Calculated properties

SiHCl3 adsorbed on Co/Si-terminated CoSi(100) precovered with 1.9 (Cp) per nm², 1.56 nm² cell by rev-vdW-DF2 (remark: this method missed its lab check on clean surfaces) => adsorption energy E_ads (negative = bound) -0.69 eV
adsorbed Si2H6 on Ru(0001) bearing 1.3 preadsorbed 1,1,1,5,5,5-hexafluoroacetylacetonate (hfac) groups per nm², 1.59 nm² cell, hfac: hexafluoroacetylacetonate by optB88-vdW//rev-vdW-DF2 (remark: the same calculation in rev-vdW-DF2 missed its lab check on clean surfaces; an adsorbed state may be short-lived; only a state on top of the layer, and a chemisorbed one may have been missed; it may split as it lands) => adsorption energy E_ads (negative = bound) -0.43 eV
pyridine adsorbed on Ge(111), with one Cl on each top Ge atom, coverage 0.80 per nm², intact by RPBE-D3//r2SCAN+rVV10 (remark: not checked against measurements) => adsorption energy (negative if bound) -0.29 eV
atomic Cl adsorbed on Si-terminated tetragonal MoSi2(112) precovered with 2.4 (CH3)3CN per nm², 1.65 nm² cell by RPBE//rev-vdW-DF2 (remark: the same calculation in rev-vdW-DF2 missed its lab check on clean surfaces) => adsorption energy E_ads (negative = bound) -3.15 eV
atomic Cl adsorbed on Si-terminated NiSi2(111) precovered with 7.8 H per nm², 1.15 nm² cell by RPBE//rev-vdW-DF2 (remark: the same calculation in rev-vdW-DF2 missed its lab check on clean surfaces) => adsorption energy E_ads (negative = bound) -2.70 eV, change in adsorption energy relative to the clean surface (positive = weaker binding) 0.51 eV
MoO2Br on Si-terminated Mo3Si(110) with 17.7 preadsorbed Si atoms per nm², 1.35 nm² cell by RPBE//rev-vdW-DF2 (remark: the same calculation in rev-vdW-DF2 missed its lab check on clean surfaces; the surface itself rearranges; the search may have missed a lower arrangement of the layer) => adsorption energy E_ads (negative = bound) -2.22 eV
SiH3CH3 adsorbed on Si-terminated PtSi(011) (axes b < a < c) precovered with 3.8 CH2CHCH2 per nm², 1.58 nm² cell by optB88-vdW//rev-vdW-DF2 (remark: the same calculation in rev-vdW-DF2 missed its lab check on clean surfaces) => adsorption energy E_ads (negative = bound) -0.49 eV, change in adsorption energy relative to the clean surface (positive = weaker binding) -0.11 eV
Ru(acac)3 adsorbed on hydroxylated anatase TiO2(001), with 4.7 terminal OH per nm², coverage 0.39 per nm², intact by HSE06-D3//r2SCAN+rVV10 (remark: not checked against measurements; the gap nearly closes, so it's sensitive to the cell and method; the real surface's reconstruction is left out) => adsorption energy (negative if bound) -1.57 eV